Simulation summary

am-SiO₂ with a surface OH concentration of 4.1 per nm², C atom (in C4H10OSi; bonded to 3 H and C) of the adsorbed product of the step O-H* + O-Si(nPr)(OMe)2* → (O)2Si(nPr)(OMe)* + MeOH (earlier: Si(nPr)(OMe)3 binds at O-H and loses OMe as MeOH), at a coverage of 0.69/nm²; r2SCAN on r2SCAN+rVV10 geometries (remark: one small patch, and a learned potential made the glass; the surface is metastable, as it has a lower form; the product may have lower forms); Bader charge on C in the ground state: 0.06 e; Bader charge on core-ionised C, counting the hole's positive charge: -1.11 e; Bader electrons gained by the adsorbate upon core-hole creation (overestimates the charge transfer): 0.06
pristine ruthenium (0001) substrate, C atom (in C8H10O2Ru; bonded to 3 H and C; one of 2 alike) of the adsorbed product of the step Ru(dmbd)(CO)3 → Ru(dmbd)(CO)2* + CO* (dmbd = 2,3-dimethylbutadiene), at a coverage of 0.99/nm²; r2SCAN on r2SCAN+rVV10 geometries (remark: the product may have lower forms); Bader charge on C in the ground state: 0.03 e; range of initial-state C 1s core-level shifts among like atoms (max − min): 0.16 eV